Computed values

compound	space group	case	method	remark	specific surface energy [J/m²]
Ge2LaMn2	#139	(101)-oriented surface, 11.3 Å thin film	LDA	doubtful: it includes the strain energy of another functional's geometry	1.80
Hg2S2TeZn	#44	(100)-oriented surface, 4.3 Å thin film	r2SCAN	-	0.18